Simulation summary

Calculations on the reaction SiH3Cl(g) → SiH2Cl* + H* (dissociative adsorption) at facing atoms of two dimer rows (bare Si and bare Si) on clean 2×1-reconstructed Si(001) (2.36 nm² cell) with transition-state theory on r2SCAN+rVV10 (remark: this method missed its lab check on barriers) yield a log10 k for the surface reaction of the adsorbed reactant (k in s⁻¹, 800 °C) of 10.9 and a log10 k for the surface reaction of the adsorbed reactant (k in s⁻¹, 1000 °C) of 11.0.
With DFT-r2SCAN, we obtain for Ti5Si3 (P63/mcm) (Mn5Si3-type structure, in tension along [2-1-10], other stresses relaxed) (remark: run without spin, though a magnetic state lies lower at the highest stress) a σ_true at 1% tensile strain of 2.44 GPa, a σ_true at 2.5% tensile strain of 5.94 GPa, a σ_true at 5% tensile strain of 11.3 GPa, a σ_true at 7.5% tensile strain of 15.9 GPa, a σ_true at 10% tensile strain of 20.0 GPa and a σ_true at 12.5% tensile strain of 23.2 GPa.
With DFT-r2SCAN, we obtain for polar orthorhombic (Pca21) ZrO2 with Y on 3.12% of the cation sites and H on 1.56% of the anion sites (stress-free, one quasi-random Zr31YO63H cell, single domain, axis 1 the long one and 3 along the polarization as counted from fluorite) (remark: not checked against measurements) an elastic stiffness C44 of 84 GPa, an elastic stiffness C55 of 81 GPa and an elastic stiffness C66 of 117 GPa.
Calculations on Al(CH3)2 adsorbed on Al-terminated Al3Ta(110) precovered with 17.9 Ta per nm² (1.4 nm² cell) with RPBE//rev-vdW-DF2 (remark: the same calculation in rev-vdW-DF2 missed its lab check on clean surfaces) yield a ΔEf (vs. Al(s), CH4(g), H2(g)) of -0.27 eV and a change in adsorption energy relative to the clean surface (positive = weaker binding) of -1.55 eV.
With HISS, we obtain for Os on Mg's site in MgO (Fm-3m) (net spin 0 μB at charge 0 and 1 μB at charge -1) (remark: such barriers missed their lab check, and real ones can be far lower) a classical electron-capture energy barrier from the crossing of the configuration-coordinate curves, initial charge 0 of 0.27 eV.
Calculations on peracetic acid/HF-mediated oxidation of the Ge-Ge bond of GeH(GeH3)(OH)-GeH3 (cluster model for Ge) in water (3 further explicit waters, etchant at 1 mol/L, its parts already together, multistep oxidation) with LC-ωPBE-D3(BJ)/SMD//B3LYP-D4 (remark: this method missed its lab check) yield a complexation free energy at 25 °C (reactant complex minus separated reactants) of 14.2 kJ mol⁻¹, a Gibbs free energy of the intermediate (adduct) relative to the separated reactants at 25 °C of 25.0 kJ mol⁻¹, a Gibbs energy of the second transition state relative to the separated reactants, 2 Ge-O bonds form, Ge-Ge breaks and O-O breaks, 25 °C of 133.6 kJ mol⁻¹ and a G_rel of the product complex (25 °C, reference: infinitely separated reactants) of -371.4 kJ mol⁻¹.
Calculations on the band of the antisymmetric deformation of SiH3 bonded to C (the higher in wavenumber of 2 such; one mode per cell) at the reacting site after the step SiH4(g) → SiH3* + H* (at two bonded surface atoms (bare Si and bare C)) on otherwise H-terminated 4H-SiC(11-20) (1.1 nm² cell) with r2SCAN+rVV10 (remark: not checked against measurements; the product may have lower forms) yield an IR intensity per cell with the field normal to the surface of 0.5 km/mol.
Calculations on a single Zr adatom at an A step (with a square microfacet) of Re(0001) with transition-state theory on PBEsol with r2SCAN+rVV10's prefactor (remark: the same calculation in r2SCAN+rVV10 missed its lab check on barriers) yield an intralayer hop rate per path on the terrace, 25 °C of 1.2e+10 s⁻¹ and an intralayer hop rate per path on the terrace, 100 °C of 3.4e+10 s⁻¹.
With rev-vdW-DF2, we obtain for the C54 TiSi2(001)/bilayer-graphene coincidence interface with P at a substitutional Si site (one solute atom per 0.59 nm², matched at 1:4 surface cells, rotated by 0.1°, graphene strained by -2.8% and -3.4%, with a the shortest axis and c the longest) (remark: the same calculation in r2SCAN missed its lab check; an idealized interface, with no sites tried inside the graphene; the fracture surfaces are metastable) a change in Griffith work of interfacial separation per solute atom (Rice-Wang, negative if embrittling), solute on the TiSi2 fracture surface of 0.11 eV.
With optB88-vdW//rev-vdW-DF2, we obtain for the reaction Al(CH3CH(CH2)CH3)2* + CuI* → Al(CH3CH(CH2)CH3)2I* + Cu* on Al/Cu-terminated θ-CuAl2(101) (remark: the same calculation in rev-vdW-DF2 missed its lab check; only an estimate, as no saddle converged) an activation barrier from reactants adsorbed at infinite separation of 0.22 eV.
With DFT-HSE06, we obtain for the point defect Ca_Ti in rhombohedral TiBaO3 (remark: the host's gap is unsure) a charge-state transition level (0/-2) referenced to the VBM of 0.94 eV and a charge-state transition level (0/-2) under the CBM of 3.22 eV.
With rev-vdW-DF2//r2SCAN+rVV10, we obtain for the ligand transfer F* + GaCl3 → Cl* + GaFCl2, which hands Cl to a top In atom (originally bonded to 3 O and 3 F) on fluorinated bixbyite In2O3(111) with 3.4 F/nm² (1.78 nm² cell) (remark: not checked against measurements; the reagent may bind far more strongly at the surface's O) a reactant adsorption energy before reaction (negative means binding) of -1.72 eV.
With r2SCAN+rVV10, we obtain for the reaction Si-O + NH3 → Si-NH2 + H-O of one molecule with one Si-O bond in La2Si2O7 in the amorphous state (at one 1.61 Å bond picked as typical, with the attacked Si bonded to 4 O, and the leaving O to 1 Si and 2 La at angles of 95° and 139° to the bond) (remark: not checked against measurements; a learned potential made the glass; other bonds change too; the search is unsure in glasses with a metal) a pre-reactive complex energy relative to the separated reactants (free molecule and empty glass) of 0.07 eV.
Calculations on Ir on Si's site in zinc-blende GeSi (F-43m) (ordered model, charge +1) with DFT-r2SCAN yield an Ir off-centering distance d_off of 0.00 Å.
Calculations on AlH2(iPr-amd) adsorbed on Al/Cu-terminated η2-CuAl(001) (axes b < c < a) (iPr-amd: N,N'-diisopropylacetamidinate) with detailed balance with unit sticking on rev-vdW-DF2 (remark: this method missed its lab check on binding energies) yield a log10(kd/s⁻¹) for desorption at 200 °C of -2.5, a log10(kd/s⁻¹) for desorption at 300 °C of 1.4 and a log10(kd/s⁻¹) for desorption at 400 °C of 4.1.
With LDA on r2SCAN+rVV10 geometries, we obtain for a shorted PbZr0.5Ti0.5O3-based FeCAP (P4mm phase, (001) orientation) with Pt(001) electrodes (16 cation planes thick, ending in (Zr,Ti)O2 below and PbO above, ordered alloy, fcc Pt strained to fit the film, abrupt single-domain model) (remark: not checked against measurements; such voltages were far off in lab checks, mostly with the wrong sign) a V_built-in (top-electrode minus bottom-electrode electron barrier, zero electric displacement) of 0.43 V.
Calculations on an ordered monolayer of the carboxylic acid C11H5F17O2 (R-COOH → RCOO* + ½ H2, R = 1H,1H,2H,2H-perfluorodecyl) on clean θ-TaN(0001) (Ta-terminated) with optB88-vdW on rev-vdW-DF2 geometries (remark: not checked against measurements; the uncoated surface has a lower, rebuilt form; a small difference, which magnifies errors; at one density or more, a carboxylate has bent over, and binds through its carbon too) yield a reaction energy per additional molecule as coverage goes from 2.69 to 3.36 nm⁻² (negative if favourable) of -5.1 eV and a reaction energy per additional molecule as coverage goes from 3.36 to 3.84 nm⁻² (negative if favourable) of -1.7 eV.
Calculations on a Si vacancy near the interface of SiO2 on Si(001) (model 3) (3.4 Å into the Si from interface 1, at a site bonded to 4 Si) with TASK (remark: one site in one model; a nearby site is lower; a lower state of another sort isn't counted; includes a wider rearrangement of the stack; the same calculation in HSE06 missed its lab check) yield an effective correlation energy U_eff at charge state -1 of 0.47 eV.
Calculations on H2O adsorbed on Mo(110) already carrying 1.7 C6H6 adsorbates per square nanometre (1.75 nm² cell) with optB88-vdW//rev-vdW-DF2 (remark: the same calculation in rev-vdW-DF2 missed its lab check on clean surfaces) yield an adsorption energy E_ads (negative = bound) of -0.65 eV.
With rev-vdW-DF2, we obtain for the band of the symmetric C-H stretch of CH3 bonded to Si (3 modes per cell) at the reacting site after the step O-H* + SiMe3(NMe2) → O-SiMe3* + HNMe2 on amorphous InGaZnO4 surface with 6.9 OH groups per nm² (1.2 nm² cell) (remark: such values missed their lab check in r2SCAN+rVV10; one small patch, and a learned potential made the glass; the product may have lower forms) an intensity-weighted ⟨ν̃_harm⟩ of 2914 cm-1.
With r2SCAN on r2SCAN+rVV10 geometries, we obtain for 2H-MoSe2 (P63/mmc) with Te on 6.25% of the Se sites (2.0×10²¹ cm⁻³) (bulk layered crystal, periodic array of neutral dopants, at the undoped r2SCAN+rVV10 lattice, no spin-orbit coupling) (remark: the same calculation in HSE06 missed its lab check) a theoretical change in the gap between the host-like VBM and CBM on doping of -0.051 eV.
With DFT-r2SCAN, we obtain for an O atom (bonded to 2 In and 1 Zn; 3.56 Å from the defect) at interstitial H (charge +1; as a hydroxyl; nearest metals In at 2.6 Å, In at 2.7 Å, In at 2.7 Å, Zn at 2.8 Å and In at 2.9 Å) in amorphous In-Zn-O with In:Zn = 2:1 (remark: such values missed their lab check; a learned potential made the glass; includes a lasting rearrangement of the glass) a ¹⁷O C_Q of 4.24 MHz and an asymmetry ηQ of the quadrupole coupling tensor of 0.50.
With ωB97M-V/SMD//B3LYP-D4, we obtain for the second intermediate in the aqueous cleavage of the Si-O bond of Si(C6H5)(OH)2-OSiH3 (a cluster model of a low-k film or a silane's monolayer) by water (helped by H3PO4) (3 further explicit waters, etchant at 1 mol/L, associative path; at this point: adduct) a Si-O WBO (bond to leaving group) of 0.47, an IAO atomic charge at the Si centre of 1.75 e and an intrinsic atomic orbital (IAO) charge of the departing oxygen of -0.99 e.
Calculations on the point defect Au_i in trigonal YOF (with the pure elements as reservoirs) with r2SCAN with HSE06 band edges (remark: a lower state may be missing; not checked against measurements) yield an energy of defect formation with the Fermi level at the gap centre of 5.44 eV and a thermodynamically stable charge state at EF = E_VBM + Eg/2 of 1 e.